Calculated properties

With BEEF-vdW on rev-vdW-DF2 geometries, we obtain for an ordered monolayer of the phosphonic acid C2H7O3P (R-PO(OH)2 → RPO3H* + ½ H2, R = ethyl) on bare (111)-oriented silver surface (remark: this kind of calculation missed its lab check) a packing density with the lowest energy per molecule (out of 3.47, 3.97 and 4.63) of 3.97 molecules/nm². Calculations on an ordered monolayer of the carboxylic acid C7H6O2 (R-COOH → RCOO* + H*, R = phenyl, H* on a surface anion) on adsorbate-free rutile-type TiO₂(110) with rev-vdW-DF2 (remark: this kind of calculation missed its lab check; sensitive to the slab's thickness; at one density or more, not every molecule is bonded to the surface; at one density or more, protons moved, so the layer isn't quite the equation's product) yield a packing density with the lowest energy per molecule (out of 2.61, 3.49 and 5.23) of 2.61 molecules/nm².